Within DFT-PBEsol, La<sub>2</sub>STeH<sub>2</sub> (P-3m1, #164) (remark: without LO-TO splitting) is found to have a highest phonon wavenumber at q = 0 (without LO–TO splitting) of 991 cm⁻¹.
Na<sub>5</sub>InF<sub>8</sub> (I-4, #82) was studied in PET-MAD-S 1.6 (machine-learned potential) (remark: without LO-TO splitting), where its highest phonon wavenumber at q = 0 (without LO–TO splitting) equals 435 cm⁻¹.
Within EAM (force field), TaTi<sub>5</sub>Fe<sub>4</sub>Cu<sub>2</sub> (I4/mmm, #139) (remark: without LO-TO splitting) is found to have a highest phonon wavenumber at q = 0 (without LO–TO splitting) of 297 cm⁻¹.
C<sub>8</sub>H<sub>8</sub>N<sub>2</sub>O<sub>2</sub> (C2/c, #15) (under 3 GPa) was studied in r2SCAN+D3(BJ) (remark: without LO-TO splitting), where its highest phonon wavenumber at q = 0 (without LO–TO splitting) equals 3236 cm⁻¹.
Within MACE-MPA-0 (machine-learned potential), Re<sub>5</sub>Fe<sub>3</sub> (Cmmm, #65) (remark: without LO-TO splitting) is found to have a highest phonon wavenumber at q = 0 (without LO–TO splitting) of 202 cm⁻¹.
GaAl<sub>5</sub>As<sub>6</sub> (Pmm2, #25) (ε<sub>biax</sub> = +2.4% in the (001) plane, all other strains zero) was studied in DFT-PBEsol (remark: without LO-TO splitting), where its highest phonon wavenumber at q = 0 (without LO–TO splitting) equals 357 cm⁻¹.
Ba2PbScTi2O9 (P-3m1) was studied in hybrid DFT (HSE06) (remark: without LO-TO splitting), where its highest phonon wavenumber at q = 0 (without LO–TO splitting) equals 736 cm⁻¹.
Within DFT-PBEsol, GeSe<sub>2</sub> (I-42d, #122) (lattice parameters set to GeS<sub>2</sub> values) (remark: without LO-TO splitting) is found to have a highest phonon wavenumber at q = 0 (without LO–TO splitting) of 307 cm⁻¹.
Within DFT-PBEsol, V<sub>2</sub>WCr<sub>2</sub> (R-3m, #166) (remark: without LO-TO splitting) is found to have a highest phonon wavenumber at q = 0 (without LO–TO splitting) of 308 cm⁻¹.
Mg<sub>3</sub>P<sub>2</sub> (C2/m, #12) was studied in SevenNet-l3i5 (machine-learned potential) (remark: without LO-TO splitting), where its highest phonon wavenumber at q = 0 (without LO–TO splitting) equals 373 cm⁻¹.
Within DFT-PBEsol, Be2Zn5S7 (R3m) (remark: without LO-TO splitting) is found to have a highest phonon wavenumber at q = 0 (without LO–TO splitting) of 601 cm⁻¹.
Within PET-MAD-S 1.6 (machine-learned potential), Hf<sub>3</sub>Sn (Cmcm, #63) (remark: without LO-TO splitting) is found to have a highest phonon wavenumber at q = 0 (without LO–TO splitting) of 169 cm⁻¹.
Zr<sub>2</sub>AuNiCu<sub>2</sub>In<sub>2</sub> (P-4m2, #115) was studied in PET-OMat-S (machine-learned potential) (remark: without LO-TO splitting), where its highest phonon wavenumber at q = 0 (without LO–TO splitting) equals 206 cm⁻¹.
HgZn3S4 (P3m1) (-1% biaxial strain in the (0001) plane) was studied in DFT (r2SCAN) (remark: without LO-TO splitting), where its highest phonon wavenumber at q = 0 (without LO–TO splitting) equals 344 cm⁻¹.
Within r2SCAN+D3(BJ), CH<sub>3</sub>SiNO (Pnma, #62) (under 2 GPa) (remark: without LO-TO splitting) is found to have a highest phonon wavenumber at q = 0 (without LO–TO splitting) of 2377 cm⁻¹.
Within SevenNet-0 (machine-learned potential), Ba<sub>2</sub>Ni<sub>4</sub>Zn<sub>3</sub>Ga (P-4m2, #115) (remark: without LO-TO splitting) is found to have a highest phonon wavenumber at q = 0 (without LO–TO splitting) of 183 cm⁻¹.
Within SevenNet-l3i5 (machine-learned potential), Hf<sub>2</sub>V<sub>3</sub>N<sub>5</sub> (P-6m2, #187) (remark: without LO-TO splitting) is found to have a highest phonon wavenumber at q = 0 (without LO–TO splitting) of 805 cm⁻¹.
MgCd<sub>5</sub>S<sub>4</sub>Te<sub>2</sub> (P3m1, #156) was studied in DFT-PBEsol (remark: without LO-TO splitting), where its highest phonon wavenumber at q = 0 (without LO–TO splitting) equals 367 cm⁻¹.
VWB2 (Amm2) was studied in PET-OMat-S (machine-learned potential) (remark: without LO-TO splitting), where its highest phonon wavenumber at q = 0 (without LO–TO splitting) equals 696 cm⁻¹.
Within rVV10, C<sub>6</sub>H<sub>23</sub>N<sub>3</sub>NiO<sub>7</sub>Te (P-1, #2) (remark: without LO-TO splitting) is found to have a highest phonon wavenumber at q = 0 (without LO–TO splitting) of 3338 cm⁻¹.
Within SevenNet-0 (machine-learned potential), CoCu8 (I4/mmm) (remark: without LO-TO splitting) is found to have a highest phonon wavenumber at q = 0 (without LO–TO splitting) of 209 cm⁻¹.
Within MACE-MPA-0 (machine-learned potential), AgIn<sub>6</sub>Sn (P4/mmm, #123) (remark: without LO-TO splitting) is found to have a highest phonon wavenumber at q = 0 (without LO–TO splitting) of 108 cm⁻¹.
Within DFT (r2SCAN), Ge3Sn2Se2Te3 (C2/m) (remark: without LO-TO splitting) is found to have a highest phonon wavenumber at q = 0 (without LO–TO splitting) of 146 cm⁻¹.
Within PET-OMAD-S+D3(BJ) (machine-learned potential), C<sub>40</sub>H<sub>60</sub>N<sub>2</sub>O<sub>6</sub> (P-1, #2) (under 1 GPa) (remark: without LO-TO splitting) is found to have a highest phonon wavenumber at q = 0 (without LO–TO splitting) of 3142 cm⁻¹.